DFT results

We ran r2SCAN on BaAu2SnS4 (C2221, No. 20) (elements: metals) and found that its lowest energy change on exchanging the positions of two dissimilar atoms is 1.80 eV.

When Hf4Se7S (P3m1, No. 156) is calculated with r2SCAN+rVV10, the density is 7.22 g/cc, the ΔE vs. competing phases is 1 meV per atom and the cohesive energy E_c is 5.64 eV per atom.

When hafnium germanate (I41/amd, No. 141) is calculated with HSE06, the calculated minimum direct band gap is 6.26 eV and the calculated band gap in the presence of spin-orbit coupling is 6.26 eV.

When the (110) surface plane of TiTa2ON4 (Cmcm, No. 63) is calculated with r2SCAN, the specific surface energy is 1.22 J/m².